DFT results

r2SCAN+rVV10//rev-vdW-DF2 predicts that Ni(CO) adsorbed on Ni/Si-terminated NiSi(010) (axes b < a < c) (remark: the same calculation in rev-vdW-DF2 missed its lab check) has a formation energy (against Ni(s), CH4(g), H2O(g) and H2(g)) of 0.75 eV.

HSE06 gives nitrogen substituting for oxygen in amorphous indium gallium oxide with In:Ga = 1:5 (O site, host d(O–Ga) = 1.91, 2.06, 2.07 Å and d(O–In) = 2.33 Å, EF = E_CBM, μ = ½E(N2) and ½E(O2)) (remark: a learned potential made the glass; not checked against measurements, and a related check on crystals missed; a single hole may be bound too weakly; one site in one model) a formation energy (charge 0) of 4.95 eV.

DD-PBE0 gives interstitial fluorine in amorphous indium zinc oxide (In:Zn = 2:1) (site where it relaxes to a fluoride ion in the -1 charge state, F coordinated to two Zn (1.98, 1.98 Å) and one In (2.46 Å), Fermi level at the CBM, referenced to ½F2) (remark: a learned potential made the glass; not checked against measurements; one site in one model) a formation energy (charge -1) of -2.94 eV.

optB88-vdW//rev-vdW-DF2 predicts that CH3C* on Si-terminated C54-TiSi2(111) (remark: the same calculation in rev-vdW-DF2 missed its lab check) has a formation energy (against CH4(g) and H2(g)) of 1.88 eV.

optB88-vdW//rev-vdW-DF2 gives cyclo[C(C(C)(CH3))CHCHC(CH2)CHCH]/Ru(0001) adsorption system (remark: the same calculation in rev-vdW-DF2 missed its lab check) a formation energy (against CH4(g) and H2(g)) of 7.32 eV.

optB88-vdW//rev-vdW-DF2 gives CCHCO* on Mo(110) (remark: the same calculation in rev-vdW-DF2 missed its lab check) a formation energy (against CH4(g), H2O(g) and H2(g)) of 2.43 eV.

HISS gives the H2O/2OH defect from one additional water molecule in amorphous In-Ga-Zn-O (cation composition 2:1:1) (at a site beside a void where it rests at charge 0 as two hydroxyls, with O bonded to Zn at 1.97 Å, Zn at 2.04 Å, Ga at 2.08 Å, and O bonded to Zn at 2.01 Å, In at 2.23 Å, In at 2.35 Å, Fermi level at the conduction band minimum, against water vapour) (remark: a learned potential made the glass; not checked against measurements, and a related check on crystals missed; without dispersion; one site in one model; includes a lasting rearrangement of the glass) a formation energy (charge 0) of -0.86 eV.

r2SCAN+rVV10//rev-vdW-DF2 predicts that CH on Al/Sc-terminated Al3Sc(111) at an initial Al adatom coverage of 13.8 × 10¹⁴ cm⁻² (in-plane cell area 1.16 nm²) (remark: the same calculation in rev-vdW-DF2 missed its lab check on clean surfaces) has a formation energy (against CH4(g) and H2(g)) of 0.62 eV and a change in adsorption energy from the clean surface (positive if weaker) of -0.70 eV.

RPBE//rev-vdW-DF2 predicts that Mo(CH3NCH2) adsorbate on Mo3Si(110), Si-terminated (remark: the same calculation in rev-vdW-DF2 missed its lab check) has a formation energy (against Mo(s), CH4(g), NH3(g) and H2(g)) of 3.15 eV.

HISS predicts that near-interface oxygen vacancy in a-Al2O3/a-In3GaZn2O8 (site with 2 In and 2 Zn neighbors in amorphous In3GaZn2O8, 5.2 Å away from interface 2, electron chemical potential at the a-In3GaZn2O8 VBM, with respect to O2 molecules) (remark: one site in one model; a lower structure may be missing; not checked against measurements) has a formation energy (charge +2) of -2.17 eV.

HISS gives a peroxo defect of charge +2 arising from hole self-trapping in noncrystalline In-Zn oxide (In:Zn molar ratio 1:1) (EF at the conduction band minimum, pristine-film reference, on atoms within a few Å of an O site with states at the VBM (original first shell: 2 Zn at 1.91 and 1.95 Å, 1 In at 2.09 Å)) (remark: a learned potential made the glass; not checked against measurements, and a related check on crystals missed; one site in one model) a formation energy (charge +2) of 3.65 eV.

r2SCAN+rVV10//rev-vdW-DF2 gives CHCHCH adsorbate on NiSi2(111), Si-terminated (remark: the same calculation in rev-vdW-DF2 missed its lab check) a formation energy (against CH4(g) and H2(g)) of 3.60 eV.